Simulation summary

* PbCdOCl2 [P21/c]: DFT-r2SCAN electron Frohlich coupling 3.55, electron polaron binding 104 meV, electron polaron mass 1.8 m_e, hole Frohlich coupling 7.43, mean longitudinal polar phonon 28 meV